{"formula": "HfO2–CoY interface", "xc": "r2SCAN with HSE06 band edges", "remark": "a learned potential made the glass; doubtful", "Schottky barrier height for holes [eV]": 4.48}